First-principles data

r2SCAN with HSE06's edges gives Ni₃Be₂Zn₂ (space group I4/mmm) (partner: GaN(10-10)) an n-type Schottky barrier height on GaN(101̄0) (r2SCAN with HSE06 band edges) of 1.50 eV and a Φ_Bp on GaN(101̄0) (r2SCAN, HSE06 band edges) of 1.70 eV.